| Compound | Symmetry | System | Method | Substitutional energy [eV] |
|---|---|---|---|---|
| WC | Immm | Ge substituting for C, under -1.5% of biaxial strain in the (110) plane, 1 in 16 | r2SCAN | 3.78 |